Calculated properties

Task: estimate the transition-state theory on r2SCAN+rVV10 result for bis(ethylcyclopentadienyl)ruthenium adsorbed on a full inhibitor layer of phenylphosphonic acid (bound by PhPO3H2 → PC6H6O3* + ½ H2; 4.5 per nm²), less one molecule per cell, on bare TiN(100) (1.78 nm² cell) (remark: not checked against measurements; with estimated vibrations).
Answer: activation energy for molecular desorption from the Arrhenius equation at 250 °C 0.60 eV, log10(ν_des / s⁻¹) for desorption of the intact molecule at 250 °C 18.2, log10 of the molecular desorption rate constant in s⁻¹ at 150 °C 11.1 and log10 of the molecular desorption rate constant in s⁻¹ at 250 °C 12.5

Task: estimate the transition-state theory on optB88-vdW//r2SCAN+rVV10 result for MoCl5 adsorbed on a full inhibitor layer of ethanol (bound by EtOH + OH* → C2H5O* + H2O; 3.4 per nm²) on amorphous WO₃ slab with a surface OH density of 4.1 per nm², modeling the native oxide on tungsten (A = 1.46 nm² per cell) (remark: not checked against measurements; one patch of a glass that a learned potential made; with estimated vibrations).
Answer: activation energy for molecular desorption from the Arrhenius equation at 400 °C 1.04 eV, log10 of the molecular desorption rate constant in s⁻¹ at 250 °C 7.2, log10 of the molecular desorption rate constant in s⁻¹ at 400 °C 9.5 and log10 of the molecular desorption rate constant in s⁻¹ at 550 °C 10.9

Task: estimate the transition-state theory on optB88-vdW//r2SCAN+rVV10 result for tricarbonyl(trimethylenemethane)ruthenium adsorbed on OH/H₂O-terminated GaN(0001), with OH on 3/4 and H₂O on 1/4 of the topmost Ga atoms (A = 1.05 nm² per cell) (remark: not checked against measurements; the polar slab has an unscreened field; the slab has a lower form).
Answer: activation energy for molecular desorption from the Arrhenius equation at 250 °C 0.49 eV, log10 of the molecular desorption rate constant in s⁻¹ at 150 °C 11.1, log10 of the molecular desorption rate constant in s⁻¹ at 250 °C 12.2 and log10 of the molecular desorption rate constant in s⁻¹ at 350 °C 13.0

Q: What does transition-state theory on optB88-vdW//r2SCAN+rVV10 give for tetrakis(dimethylamido)hafnium adsorbed on a full inhibitor layer of 1,2-ethanedithiol (bound by ethanedithiol + OH* → C2H5S2* + H2O; 3.3 per nm²) on amorphous HfO₂ surface bearing 6.7 OH groups per nm² (A = 1.19 nm² per cell) (remark: not checked against measurements; one patch of a glass that a learned potential made; with estimated vibrations)?
A: The activation energy for molecular desorption from the Arrhenius equation at 250 °C is 0.98 eV, the log10 of the molecular desorption rate constant in s⁻¹ at 150 °C is 8.8, the log10 of the molecular desorption rate constant in s⁻¹ at 250 °C is 11.0 and the log10 of the molecular desorption rate constant in s⁻¹ at 350 °C is 12.5.

Task: estimate the transition-state theory on r2SCAN+rVV10 result for (tert-butylimido)tris(dimethylamido)tantalum adsorbed on bare Cu(111) (1.48 nm² cell).
Answer: activation energy for molecular desorption from the Arrhenius equation at 250 °C 1.94 eV, log10(ν_des / s⁻¹) for desorption of the intact molecule at 250 °C 22.7, log10 of the molecular desorption rate constant in s⁻¹ at 150 °C -0.5, log10 of the molecular desorption rate constant in s⁻¹ at 250 °C 4.0, log10 of the molecular desorption rate constant in s⁻¹ at 350 °C 7.0 and log10 of the molecular desorption rate constant in s⁻¹ at 450 °C 9.1

Q: What does transition-state theory on optB88-vdW//r2SCAN+rVV10 give for MoO2Cl2 adsorbed on a full inhibitor layer of butanethiol (bound by BuSH → C4H9S* + ½ H2; 6.1 per nm²) on bare W(110) (1.48 nm² cell) (remark: not checked against measurements; it binds more strongly between the inhibitors; rates may be too high at low temperature; the adsorbed precursor is ionized, so this holds only at about one per cell; with estimated vibrations)?
A: The activation energy for molecular desorption from the Arrhenius equation at 400 °C is 0.65 eV, the log10 of the molecular desorption rate constant in s⁻¹ at 250 °C is 10.1, the log10 of the molecular desorption rate constant in s⁻¹ at 400 °C is 11.5 and the log10 of the molecular desorption rate constant in s⁻¹ at 550 °C is 12.4.

Task: estimate the transition-state theory on optB88-vdW//r2SCAN+rVV10 result for bis(ethylcyclopentadienyl)ruthenium adsorbed on a full inhibitor layer of pinacolborane (bound by HBpin + H* → BC6H12O2* + H2; 1.7 per nm²), less one molecule per cell, on amorphous Si₃N₄ with surface densities of 4.3 NH₂ and 4.3 NH per nm² (A = 1.16 nm² per cell) (remark: not checked against measurements; one patch of a glass that a learned potential made; the slab has a lower form; with estimated vibrations).
Answer: activation energy for molecular desorption from the Arrhenius equation at 250 °C 1.38 eV, log10 of the molecular desorption rate constant in s⁻¹ at 150 °C 1.8, log10 of the molecular desorption rate constant in s⁻¹ at 250 °C 5.0 and log10 of the molecular desorption rate constant in s⁻¹ at 350 °C 7.1

Task: estimate the transition-state theory on r2SCAN+rVV10 result for RuO4 adsorbed on a full inhibitor layer of benzenethiol (bound by PhSH → C6H5S* + ½ H2; 1.9 per nm²), less one molecule per cell, on bare Ru(0001) surface (A = 1.57 nm² per cell) (remark: not checked against measurements; with estimated vibrations).
Answer: activation energy for molecular desorption from the Arrhenius equation at 250 °C 4.59 eV, log10(ν_des / s⁻¹) for desorption of the intact molecule at 250 °C 17.7, log10 of the molecular desorption rate constant in s⁻¹ at 150 °C -37.0, log10 of the molecular desorption rate constant in s⁻¹ at 250 °C -26.5 and log10 of the molecular desorption rate constant in s⁻¹ at 350 °C -19.4

Q: What does transition-state theory on r2SCAN+rVV10 give for MoO2Cl2 adsorbed on a full inhibitor layer of pinacolborane (bound by HBpin + H* → BC6H12O2* + H2; 2.7 per nm²), less one molecule per cell, on amorphous Al₂O₃ surface bearing 7.2 OH groups per nm² (A = 1.11 nm² per cell) (remark: not checked against measurements; one patch of a glass that a learned potential made; the slab has a lower form; with estimated vibrations)?
A: The activation energy for molecular desorption from the Arrhenius equation at 400 °C is 1.46 eV, the log10(ν_des / s⁻¹) for desorption of the intact molecule at 400 °C is 18.4, the log10 of the molecular desorption rate constant in s⁻¹ at 250 °C is 4.2, the log10 of the molecular desorption rate constant in s⁻¹ at 400 °C is 7.4 and the log10 of the molecular desorption rate constant in s⁻¹ at 550 °C is 9.4.

Task: estimate the transition-state theory on optB88-vdW//r2SCAN+rVV10 result for tricarbonyl(1,3-cyclohexadiene)ruthenium adsorbed on bare Co(0001) surface (A = 0.84 nm² per cell) (remark: not checked against measurements).
Answer: activation energy for molecular desorption from the Arrhenius equation at 250 °C 2.41 eV, log10 of the molecular desorption rate constant in s⁻¹ at 150 °C -8.3, log10 of the molecular desorption rate constant in s⁻¹ at 250 °C -2.8, log10 of the molecular desorption rate constant in s⁻¹ at 350 °C 0.9 and log10 of the molecular desorption rate constant in s⁻¹ at 450 °C 3.6

Task: estimate the transition-state theory on HSE06-D3(BJ)//r2SCAN+rVV10 result for MoOCl4 adsorbed on (2×1)-reconstructed Si₀.₅Ge₀.₅(100) with each dimer atom capped by one H (A = 1.22 nm² per cell) (remark: not checked against measurements; an electron probably moves on adsorption; its electronic state is in doubt; one random arrangement of the alloy).
Answer: activation energy for molecular desorption from the Arrhenius equation at 250 °C 0.91 eV, log10 of the molecular desorption rate constant in s⁻¹ at 150 °C 5.8, log10 of the molecular desorption rate constant in s⁻¹ at 250 °C 7.9, log10 of the molecular desorption rate constant in s⁻¹ at 350 °C 9.2 and log10 of the molecular desorption rate constant in s⁻¹ at 450 °C 10.2

Task: estimate the transition-state theory on optB88-vdW//r2SCAN+rVV10 result for Mo(CO)6 adsorbed on pristine NiSi(010) in the Pnma setting, where b is the smallest lattice parameter (A = 1.13 nm² per cell) (remark: not checked against measurements; the slab has a lower form).
Answer: activation energy for molecular desorption from the Arrhenius equation at 250 °C 0.99 eV, log10 of the molecular desorption rate constant in s⁻¹ at 150 °C 7.5, log10 of the molecular desorption rate constant in s⁻¹ at 250 °C 9.8, log10 of the molecular desorption rate constant in s⁻¹ at 350 °C 11.3 and log10 of the molecular desorption rate constant in s⁻¹ at 450 °C 12.4

Task: estimate the transition-state theory on ωB97M-V//r2SCAN+rVV10 result for bis(hexafluoroacetylacetonato)copper adsorbed on amorphous SiO₂ surface bearing 4.1 OH groups per nm² (A = 2.90 nm² per cell) (remark: not checked against measurements; one patch of a glass that a learned potential made; the slab has a lower form).
Answer: activation energy for molecular desorption from the Arrhenius equation at 250 °C 1.33 eV, log10 of the molecular desorption rate constant in s⁻¹ at 150 °C 2.7, log10 of the molecular desorption rate constant in s⁻¹ at 250 °C 5.8, log10 of the molecular desorption rate constant in s⁻¹ at 350 °C 7.8 and log10 of the molecular desorption rate constant in s⁻¹ at 450 °C 9.3

Task: estimate the transition-state theory on r2SCAN+rVV10 result for MoO2Cl2 adsorbed on a full inhibitor layer of octylphosphonic acid (bound by OctPO3H2 → PC8H18O3* + ½ H2; 5.9 per nm²) on bare Mo(110) (1.54 nm² cell) (remark: not checked against measurements; with estimated vibrations).
Answer: activation energy for molecular desorption from the Arrhenius equation at 400 °C 0.45 eV, log10(ν_des / s⁻¹) for desorption of the intact molecule at 400 °C 16.4, log10 of the molecular desorption rate constant in s⁻¹ at 250 °C 12.0 and log10 of the molecular desorption rate constant in s⁻¹ at 400 °C 13.0

Task: estimate the transition-state theory on rev-vdW-DF2//r2SCAN+rVV10 result for tricarbonyl(trimethylenemethane)ruthenium adsorbed on a full inhibitor layer of (dimethylamino)trimethylsilane (bound by SiMe3(NMe2) + H* → SiC3H9* + C2H7N; 2.8 per nm²), less one molecule per cell, on (0001) facet of wurtzite-type ZnO bearing 5.6 bridging hydroxyl (OH) groups per square nanometer (A = 1.44 nm² per cell) (remark: not checked against measurements; the polar slab has an unscreened field; with estimated vibrations).
Answer: activation energy for molecular desorption from the Arrhenius equation at 250 °C 0.55 eV, log10 of the molecular desorption rate constant in s⁻¹ at 150 °C 11.0, log10 of the molecular desorption rate constant in s⁻¹ at 250 °C 12.2 and log10 of the molecular desorption rate constant in s⁻¹ at 350 °C 13.1

Task: estimate the transition-state theory on optB88-vdW//r2SCAN+rVV10 result for MoO2Cl2 adsorbed on a full inhibitor layer of aniline (bound by aniline → C6H6N* + ½ H2; 3.9 per nm²) on distorted cubic TaN(100), bare (A = 1.54 nm² per cell) (remark: not checked against measurements; its electronic state is in doubt; the adsorbed precursor is ionized, so this holds only at about one per cell; the ideal slab's distortion is peculiar to this cell; with estimated vibrations).
Answer: activation energy for molecular desorption from the Arrhenius equation at 400 °C 1.25 eV, log10 of the molecular desorption rate constant in s⁻¹ at 250 °C 4.3, log10 of the molecular desorption rate constant in s⁻¹ at 400 °C 7.0 and log10 of the molecular desorption rate constant in s⁻¹ at 550 °C 8.7

Task: estimate the transition-state theory on optB88-vdW//r2SCAN+rVV10 result for tetrakis(dimethylamido)hafnium adsorbed on a full inhibitor layer of butylphosphonic acid (bound by BuPO3H2 + OH* → PC4H10O3* + H2O; 3.4 per nm²) on amorphous MoO₃ with 4.1 OH/nm² (model of the native oxide on Mo) (A = 1.46 nm² per cell) (remark: not checked against measurements; its electronic state is in doubt; one patch of a glass that a learned potential made; with estimated vibrations).
Answer: activation energy for molecular desorption from the Arrhenius equation at 250 °C 1.35 eV, log10 of the molecular desorption rate constant in s⁻¹ at 150 °C 4.3, log10 of the molecular desorption rate constant in s⁻¹ at 250 °C 7.4 and log10 of the molecular desorption rate constant in s⁻¹ at 350 °C 9.5

Q: What does transition-state theory on optB88-vdW//r2SCAN+rVV10 give for RuO4 adsorbed on clean TiC(100) (A = 1.21 nm² per cell) (remark: not checked against measurements; a structure isn't fully relaxed)?
A: The activation energy for molecular desorption from the Arrhenius equation at 250 °C is 4.05 eV, the log10 of the molecular desorption rate constant in s⁻¹ at 150 °C is -29.8, the log10 of the molecular desorption rate constant in s⁻¹ at 250 °C is -20.5, the log10 of the molecular desorption rate constant in s⁻¹ at 350 °C is -14.3 and the log10 of the molecular desorption rate constant in s⁻¹ at 450 °C is -9.8.

Q: What does transition-state theory on rev-vdW-DF2//r2SCAN+rVV10 give for tricarbonyl(trimethylenemethane)ruthenium adsorbed on (0001) facet of hexagonal La₂O₃ bearing 10.0 hydroxyl (OH) groups per square nanometer (A = 1.20 nm² per cell) (remark: not checked against measurements; includes a rearrangement of the surface; the slab has a lower form; the surface has many forms, and lower ones may exist)?
A: The activation energy for molecular desorption from the Arrhenius equation at 250 °C is 0.48 eV, the log10 of the molecular desorption rate constant in s⁻¹ at 150 °C is 11.4 and the log10 of the molecular desorption rate constant in s⁻¹ at 250 °C is 12.5.

Task: estimate the transition-state theory on r2SCAN+rVV10 result for tetrakis(dimethylamido)hafnium adsorbed on a full inhibitor layer of bis(dimethylamino)dimethylsilane (bound by SiMe2(NMe2)2 + H* → SiC4H12N* + C2H7N; 2.8 per nm²), less one molecule per cell, on wurtzite-structure (B4) CoO(0001) with 5.7 bridging OH per nm², standing in for the native oxide of cobalt (A = 1.40 nm² per cell) (remark: not checked against measurements; with estimated vibrations).
Answer: activation energy for molecular desorption from the Arrhenius equation at 250 °C 0.71 eV, log10(ν_des / s⁻¹) for desorption of the intact molecule at 250 °C 19.1, log10 of the molecular desorption rate constant in s⁻¹ at 150 °C 10.7 and log10 of the molecular desorption rate constant in s⁻¹ at 250 °C 12.3

Task: estimate the transition-state theory on r2SCAN+rVV10 result for bis(ethylcyclopentadienyl)ruthenium adsorbed on clean NiAl(110) (A = 0.92 nm² per cell) (remark: not checked against measurements; crowded by its periodic images).
Answer: activation energy for molecular desorption from the Arrhenius equation at 250 °C 0.84 eV, log10(ν_des / s⁻¹) for desorption of the intact molecule at 250 °C 16.9, log10 of the molecular desorption rate constant in s⁻¹ at 150 °C 6.8, log10 of the molecular desorption rate constant in s⁻¹ at 250 °C 8.8, log10 of the molecular desorption rate constant in s⁻¹ at 350 °C 10.1 and log10 of the molecular desorption rate constant in s⁻¹ at 450 °C 11.0

Q: What does transition-state theory on rev-vdW-DF2//r2SCAN+rVV10 give for MoCl5 adsorbed on a full inhibitor layer of bis(dimethylamino)dimethylsilane (bound by SiMe2(NMe2)2 → SiC4H12N* + C2H6N*; 1.3 per nm²) on bare TiSi₂ (C54) (001) (A = 1.57 nm² per cell) (remark: not checked against measurements; the inhibitors move aside, over an unknown barrier; the slab has a lower form; with estimated vibrations)?
A: The activation energy for molecular desorption from the Arrhenius equation at 400 °C is 5.36 eV, the log10 of the molecular desorption rate constant in s⁻¹ at 250 °C is -32.3, the log10 of the molecular desorption rate constant in s⁻¹ at 400 °C is -20.8 and the log10 of the molecular desorption rate constant in s⁻¹ at 550 °C is -13.5.

Q: What does transition-state theory on rev-vdW-DF2//r2SCAN+rVV10 give for MoO2Cl2 adsorbed on a full inhibitor layer of acetic acid (bound by AcOH → C2H3O2* + ½ H2; 7.2 per nm²), less one molecule per cell, on bare Pt(111) surface (A = 1.67 nm² per cell) (remark: not checked against measurements; with estimated vibrations)?
A: The activation energy for molecular desorption from the Arrhenius equation at 400 °C is 0.45 eV, the log10 of the molecular desorption rate constant in s⁻¹ at 250 °C is 12.1 and the log10 of the molecular desorption rate constant in s⁻¹ at 400 °C is 13.1.